Computed values

Within rev-vdW-DF2, Ru(CH3C(O)CHC(CH2)O)(acac)(CO)2 adsorbed on Ru(10-11) (acac: acetylacetonate) is found to have a minimum Ru-Ru bond length between adsorbate and surface of 2.66 Å, a d_min(C–Ru), adsorbate C to surface Ru of 1.98 Å, a d_min(O–Ru), adsorbate O to surface Ru of 2.06 Å, a longest intra-adsorbate C-C bond length of 1.51 Å, a maximum C-O bond length within the adsorbate of 1.36 Å and a maximum Ru-O bond length within the adsorbate of 2.27 Å.